DFT results

We ran r2SCAN meta-GGA on AgInTi4 (Cmmm) and found that its volume is 17.8 Å³ per atom.